Within r²SCAN, tetragonal HgZn(SeCN)4 (I-4) is found to have a rms displacement along one axis at 298 K (Hg) of 0.189 Å, a rms displacement along one axis at 298 K (Zn) of 0.182 Å, a rms displacement along one axis at 298 K (C) of 0.183 Å, a rms displacement along one axis at 298 K (N) of 0.209 Å and a rms displacement along one axis at 298 K (Se) of 0.192 Å.
Within r²SCAN, rhombohedral BaAgAuZn (R3m) is found to have a field gradient Vzz (Au) of 26.6 ×10²¹ V/m², a field gradient's asymmetry (Au) of 0.00, a quadrupole coupling size (Au) of 351 MHz and a highest NQR line (Au) of 176 MHz.
Within r²SCAN, cubic HfAuIn (F-43m) is found to have a hole polaron mass of 0.89 m_e.
Within HSE06+SOC, Sr5Mo2N7 (P-1) is found to have a undoped Seebeck coefficient (900 K) of -998 μV/K.
SrLaAuSe3 (Pnma) was studied in r2SCAN+rVV10, where its field gradient's asymmetry (La) equals 0.10.
TiCoRhZn (F-43m) was studied in r²SCAN, where its energy above hull equals 34 meV/atom.
Within r2SCAN with HSE06 band edges, W substituting for Sb in tetragonal ScGeSbO6 (P4_2nm) (in the growth that favours it most) is found to have a formation energy with Fermi level at valence band top (charge +1) of -2.20 eV, a formation energy with Fermi level at valence band top (charge 0) of 0.72 eV and a formation energy with Fermi level at valence band top (charge -1) of 4.73 eV.
Within r²SCAN, MnFe14Ir (Cmmm) is found to have a quadrupole coupling size (Ir) of 52.8 MHz and a highest NQR line (Ir) of 29.7 MHz.